{"compound": "NiIr₂", "system": "(0001) thin film, around 13 Å thick, {111} surface in the parent cubic setting", "method": "PBE", "lattice constant a [Å]": 2.700, "mean distance to the nearest neighbour [Å]": 2.577, "height between the outermost atoms [Å]": 10.48}
{"compound": "Pd₂ScNa", "space_group": "P4/mmm", "system": "(110) face, 4.6 Å thick film", "method": "PBE", "work function [eV]": 3.25}